formula	space group	case	theory	remark	result	experiment
Ba3Ru2O7	I4/mmm, no. 139	+1% uniaxial strain along [001]	PBEsol	doubtful	density of states within about 0.4 eV of the Fermi level 0.578 states/eV per atom; largest spin moment on one atom 0.692 μB	-
HfW7N8	Cmmm	-	r2SCAN	-	density of states within about 0.4 eV of the Fermi level 0.470 states/eV per atom	-
Ga5AlN5P	P3m1, no. 156	-	LDA	-	density of states within about 0.4 eV of the Fermi level 0.050 states/eV per atom	-
δ-MoN	P63mc, no. 186	-0.75% biaxial strain in the (0001) plane	rev-vdW-DF2	-	density of states within about 0.4 eV of the Fermi level 0.398 states/eV per atom	-
Ca3Cu2O4Cl2	I4/mmm, no. 139	+2.4% uniaxial strain along [001]	r2SCAN	-	density of states within about 0.4 eV of the Fermi level 0.136 states/eV per atom; energy relative to the unstrained cell 0.906 meV/atom; uniaxial stress, positive in tension 0.726 GPa	-
HfW2VO8	P-4m2, no. 115	-	optB88-vdW	-	density of states within about 0.4 eV of the Fermi level 0.426 states/eV per atom; spin polarisation near the Fermi level 10.37 %; largest spin moment on one atom 1.413 μB	-
CrVO4-type FePO4	-	no spin	rSCAN	-	density of states within about 0.4 eV of the Fermi level 0.786 states/eV per atom	-
MnZn3	P4/mmm, no. 123	+2.25% biaxial strain in the (100) plane	revPBE	-	density of states within about 0.4 eV of the Fermi level 0.456 states/eV per atom; largest spin moment on one atom 3.165 μB	unstrained MnZn3 (α): ordered moment = 2.5 μB (for Mn, neutron diffraction)
Zr2SeTe3	P-6m2, no. 187	P3m1 order with 15% unlike pairs	LDA	-	density of states within about 0.4 eV of the Fermi level 0.516 states/eV per atom	-
AuFeOS	Cmme, no. 67	-	LDA	-	density of states within about 0.4 eV of the Fermi level 0.678 states/eV per atom; largest spin moment on one atom 3.346 μB	-
Ba3TaTi2O9	P4/mmm	-	WC	-	density of states within about 0.4 eV of the Fermi level 0.186 states/eV per atom	-
WV3O8	C2/m, no. 12	-	SCAN	-	density of states within about 0.4 eV of the Fermi level 0.347 states/eV per atom; spin polarisation near the Fermi level 97.50 %; largest spin moment on one atom 1.621 μB	-
MoGeSi	P21/m	+2% uniaxial strain along [100]	PBE	-	density of states within about 0.4 eV of the Fermi level 0.146 states/eV per atom; energy relative to the unstrained cell 4.832 meV/atom; uniaxial stress, positive in tension 5.052 GPa	-
Si6CGe5	P3m1, no. 156	+1.6% biaxial strain in the (0001) plane	PBE	-	density of states within about 0.4 eV of the Fermi level 0.081 states/eV per atom; energy relative to the unstrained cell 5.571 meV/atom; mean in-plane stress, positive in tension 2.786 GPa	-
V2NbMoO8	Cmmm, no. 65	-1% biaxial strain in the (100) plane	PBE	-	density of states within about 0.4 eV of the Fermi level 0.490 states/eV per atom; spin polarisation near the Fermi level 52.43 %; largest spin moment on one atom 1.359 μB; energy relative to the unstrained cell 3.699 meV/atom; mean in-plane stress, positive in tension -5.344 GPa	-
Nb3ZrO8	Cmmm, no. 65	-	PW91	doubtful	density of states within about 0.4 eV of the Fermi level 0.831 states/eV per atom	-
Mg7MnAs4	P-42m, no. 111	-	PBE	-	density of states within about 0.4 eV of the Fermi level 0.491 states/eV per atom; spin polarisation near the Fermi level -26.23 %; largest spin moment on one atom 3.379 μB	-
FeCoSi4	P4/mmm, no. 123	-	PBE	-	density of states within about 0.4 eV of the Fermi level 0.602 states/eV per atom; energy relative to the R-3m order 4.241 meV/atom	-
Mo3ReS4Se4	P3m1	-1.5% biaxial strain in the (0001) plane	vdW-DF2	-	density of states within about 0.4 eV of the Fermi level 0.246 states/eV per atom; spin polarisation near the Fermi level 12.77 %; largest spin moment on one atom 0.304 μB	-
SnMoS4	P21/m, no. 11	-0.5% biaxial strain in the (001) plane	RPBE	-	density of states within about 0.4 eV of the Fermi level 0.245 states/eV per atom	-
Ni5Cu3Al4	P3m1, no. 156	at 10 GPa	r2SCAN	-	density of states within about 0.4 eV of the Fermi level 0.447 states/eV per atom	-
HfZrTa2O8	Pm, no. 6	-1.5% uniaxial strain along [100]	r2SCAN	-	density of states within about 0.4 eV of the Fermi level 0.396 states/eV per atom; energy relative to the unstrained cell 1.792 meV/atom; uniaxial stress, positive in tension -3.309 GPa	-
TiVGa5	Pmc21, no. 26	+2% biaxial strain in the (010) plane, other dimensions held	PBE	-	density of states within about 0.4 eV of the Fermi level 0.540 states/eV per atom; energy relative to the unstrained cell 9.728 meV/atom; mean in-plane stress, positive in tension 4.705 GPa	-
Mn3InC	Pm-3m, no. 221	spins ferromagnetic	revPBE	-	density of states within about 0.4 eV of the Fermi level 0.917 states/eV per atom; spin polarisation near the Fermi level -31.52 %; largest spin moment on one atom 1.475 μB	-
hcp Si	-	-	rev-vdW-DF2	-	density of states within about 0.4 eV of the Fermi level 0.415 states/eV per atom; energy relative to the Pm-3m structure 191.0 meV/atom	-
Ta7CrN8	P-3m1, no. 164	-	PBE	-	density of states within about 0.4 eV of the Fermi level 0.362 states/eV per atom	-
Sn3Hf3P5N3	P-6	-	PBEsol	-	density of states within about 0.4 eV of the Fermi level 0.132 states/eV per atom	-
WV6N7	R-3, no. 148	-	MS2	-	density of states within about 0.4 eV of the Fermi level 0.653 states/eV per atom	-
Nb4S3Se4Te	P3m1, no. 156	-	LDA	-	density of states within about 0.4 eV of the Fermi level 0.775 states/eV per atom	-
Hf3CN2	P21/m	-1% biaxial strain in the (001) plane	BLYP	-	density of states within about 0.4 eV of the Fermi level 0.256 states/eV per atom	-
V2S2SeTe	P3m1, no. 156	-	PBE+D3(BJ)	-	density of states within about 0.4 eV of the Fermi level 0.578 states/eV per atom; spin polarisation near the Fermi level -24.77 %; largest spin moment on one atom 0.828 μB	-
RuPtIr4Si6	I-42m, no. 121	on the lattice of RuPtNi4Si6	LDA	-	density of states within about 0.4 eV of the Fermi level 0.472 states/eV per atom	-